DFT results

Compound  Space group  System  Theory  Remark  Result
bare RuAl(110)  -  O atom (bonded to N) of intact adsorbed NO, coverage 1.00 per nm²  PBEsol ΔSCF on r²SCAN+rVV10 geometries  not checked against measurements; at best metastable, as a reacted form is lower  XPS chemical shift of O 1s vs. O bonded to 2 H in H2O(g) (adsorbate-free surface work function added) -2.75 eV
SiO2 on Si(001) under 1.5% biaxial tension  -  O atom (bonded to 2 Si at 1.59 to 1.65 Å with an angle of 165°; 1.6 Å from the defect's centre; 0.3 Å into the amorphous SiO2 from the interface) at a Si dangling bond (backed by two Si and one O) (charge +1; 1.0 Å into the Si from the interface) in a stack  HSE06 ΔSCF  atoms' shifts narrowly missed their lab check; one small model of the interface  O 1s chemical shift relative to the same atom in the absence of the defect 0.93 eV
adsorbate-free Ir(111)  -  O atom (bonded to Mo) of intact adsorbed MoO2Cl2, at a coverage of 0.98/nm²  r²SCAN ΔSCF on r²SCAN+rVV10 geometries  not checked against measurements; partly dissociated, with a bond stretched by over 18%; at best metastable, as a reacted form is lower  ΔBE(O 1s) vs. O bonded to Mo in MoO2Cl2(g) (adsorbate-free surface work function Φ added) -3.35 eV; O 1s XPS shift due to initial-state effects, relative to Mo-bound O in MoO2Cl2 vapor, after adding the work function of the surface without adsorbate -0.48 eV; final-state component ΔE_final of the O 1s shift from O bonded to Mo in MoO2Cl2 gas, after addition of the work function of the surface without adsorbate -2.87 eV
bare Si(100), with buckled dimers (p(2×2))  -  O atom (bonded to C, and to Si of the surface) of intact adsorbed HCHO, coverage 0.85 per nm²  PBEsol ΔSCF on r²SCAN+rVV10 geometries  not checked against measurements  O 1s binding energy shift relative to O bonded to C in gas-phase HCHO -3.33 eV
HfSiO4/Si(001) interface  -  O atom (bonded to 2 Si at 1.64 Å with an angle of 143°; 4.1 Å from the defect's centre; 0.1 Å into the Si from the interface) at a Si dangling bond (backed by three Si) (charge -1; 0.2 Å into the Si from the interface) in a stack  PBEsol ΔSCF on HSE06 geometries  atoms' shifts narrowly missed their lab check; one small model of the interface  O 1s chemical shift relative to the same atom in the absence of the defect -0.30 eV; initial-state part of the defect-induced O 1s BE shift (same atom, with vs. without the defect) -0.29 eV; final-state term of ΔE_B(O 1s) relative to the same atom in the defect-free model -0.01 eV
am-SiO2 with a surface OH concentration of 4.1 per nm²  -  O atom (in C4H11O2Si; bonded to C and Si) of the adsorbed product of the step O-Si(nPr)(OMe)2* + H2O → O-Si(nPr)(OH)(OMe)* + MeOH (earlier: Si(nPr)(OMe)3 binds at O-H and loses OMe as MeOH), at a coverage of 0.69/nm²  HSE06 ΔSCF on r²SCAN+rVV10 geometries  not checked against measurements; one small patch, and a learned potential made the glass; the surface is metastable, as it has a lower form; the product may have lower forms  core-level O 1s binding-energy shift (relative to O bonded to C and Si in gaseous Si(nPr)(OMe)3) -0.02 eV
monoclinic HfO2(001)/amorphous SiO2 stack  -  O atom (bonded to 2 Hf at 1.91 to 1.99 Å with an angle of 158°; 2.6 Å from the defect's centre; 0.6 Å into the monoclinic HfO2 from the interface) at an O vacancy with added 2 H (charge -2; 1.2 Å into the monoclinic HfO2 from the interface) in a stack  HSE06 ΔSCF  atoms' shifts narrowly missed their lab check; one small model of the interface  O 1s chemical shift relative to the same atom in the absence of the defect -1.00 eV
adsorbate-free Rh(111)  -  O atom (bonded to C, and to Rh of the surface; accepting an H bond from O) of intact adsorbed hexafluoroacetylacetone (enol), at a coverage of 1.01/nm²  r²SCAN ΔSCF on r²SCAN+rVV10 geometries  not checked against measurements  core-level O 1s binding-energy shift (relative to O bonded to C in gaseous Hhfac, after adding the adsorbate-free surface's work function) -3.40 eV; initial-state part of the O 1s shift (relative to O bonded to C in gaseous Hhfac, after adding the adsorbate-free surface's work function) -0.25 eV; final-state (screening) part of the O 1s shift (relative to O bonded to C in gaseous Hhfac, after adding the adsorbate-free surface's work function) -3.15 eV
amorphous In-Ga oxide (In:Ga = 1:5)  -  O atom (of a hydroxyl; neighbours Ga at 1.86 Å (which has 4 O), Ga at 1.96 Å (5 O); H at 0.982 Å; 0.98 Å from the defect) at interstitial H (charge +1; as a hydroxyl; nearest metals Ga at 2.3 Å, Ga at 2.4 Å, Ga at 2.5 Å, Ga at 2.8 Å and Ga at 3.4 Å)  LAK ΔSCF on r²SCAN geometries  a learned potential made the glass; includes a lasting rearrangement of the glass; without the cell's charged background, about 0.2 eV higher per unit of positive charge  O 1s core-level shift (CLS) from the mean O binding energy in the pristine film 1.47 eV
bare, unpassivated NiSi(010) (space group No. 62, Pnma setting, b shortest)  -  O atom (bonded to Ru, and to Si of the surface; one of 3 alike) of intact adsorbed RuO4, at a coverage of 0.89/nm²  RPBE ΔSCF on r²SCAN+rVV10 geometries  not checked against measurements; the thin slab distorts; the surface is metastable, as it has a lower form; partly dissociated, with a bond stretched by over 18%; at best metastable, as a reacted form is lower  ΔBE(O 1s) vs. O bonded to Ru in RuO4(g) (adsorbate-free surface work function Φ added) -5.27 eV
hydroxylated monoclinic HfO2(-111), with 2.3 terminal OH and 2.3 bridging OH per nm²  -  O atom (bonded to C and Si, and to Hf of the surface; one of 2 alike) of intact adsorbed SiPh(OMe)3, coverage 0.76 per nm²  r²SCAN ΔSCF on r²SCAN+rVV10 geometries  not checked against measurements  core-level O 1s binding-energy shift (relative to O bonded to C and Si in gaseous SiPh(OMe)3) -0.20 eV; initial-state part of the O 1s shift (relative to O bonded to C and Si in gaseous SiPh(OMe)3) 1.37 eV; final-state (screening) part of the O 1s shift (relative to O bonded to C and Si in gaseous SiPh(OMe)3) -1.57 eV
monoclinic zirconium oxide  P2_1/c, No. 14  Cl-O pair (Cl_O–O_i), charge +1, on the O site with 3 Zr at 2.05 to 2.16 Å, atom: O with 1 O at 1.49 Å and 2 Zr at 2.14 to 2.26 Å, part of the defect  HSE06 ΔSCF on r²SCAN geometries  such values missed their lab check  O 1s core-level shift with respect to the site-averaged pristine bulk value 2.27 eV
a-InGaZnO4 (low density, 5.24 g/cc)  -  O atom (of a hydroxyl; neighbours Ga at 1.85 Å (which has 4 O), In at 2.18 Å (5 O); H at 0.992 Å; 0.99 Å from the defect) at interstitial H (charge -1; as a hydroxyl; nearest metals Ga at 2.5 Å, In at 2.6 Å, Zn at 2.8 Å, In at 3.0 Å and In at 3.1 Å)  HSE06 ΔSCF on r²SCAN geometries  a learned potential made the glass; metals trap two of the electrons, and in HSE06 such forms are almost never as stable as charge +1; without the cell's charged background, about 0.2 eV higher per unit of positive charge  O 1s core-level shift (CLS) from the mean O binding energy in the pristine film 0.85 eV
α-aluminium oxide  R-3c, No. 167  missing O atom (v_O), charge 0, atom: O with 4 Al at 1.86 to 1.96 Å, 2.5 Å from the defect  PBEsol ΔSCF on r²SCAN geometries  such values missed their lab check  O 1s binding energy shift with respect to the pristine bulk -0.02 eV
amorphous mixed oxide of indium, gallium and zinc in the atomic proportions 2:2:1  -  O atom (of a hydroxyl; neighbours In at 2.15 Å (which has 5 O), In at 2.22 Å (7 O); H at 0.980 Å; 0.98 Å from the defect) at interstitial H (charge -1; as a hydroxyl; nearest metals Zn at 2.4 Å, In at 2.7 Å, In at 2.8 Å, Ga at 2.9 Å and In at 3.1 Å)  LAK ΔSCF on r²SCAN geometries  a learned potential made the glass; metals trap two of the electrons, and in HSE06 such forms are almost never as stable as charge +1; without the cell's charged background, about 0.2 eV higher per unit of positive charge  O 1s core-level shift (CLS) from the mean O binding energy in the pristine film 0.58 eV
amorphous mixed oxide of indium, gallium and zinc in the atomic proportions 3:1:1  -  O atom (of a hydroxyl; neighbours Ga at 2.04 Å (which has 5 O), In at 2.28 Å (5 O), In at 2.34 Å (6 O); H at 0.979 Å; 0.98 Å from the defect) at interstitial H (charge +1; as a hydroxyl; nearest metals Ga at 2.5 Å, Zn at 2.6 Å, In at 2.7 Å, In at 2.9 Å and In at 3.1 Å)  r²SCAN ΔSCF  a learned potential made the glass; without the cell's charged background, about 0.2 eV higher per unit of positive charge  O 1s core-level shift (CLS) from the mean O binding energy in the pristine film 2.02 eV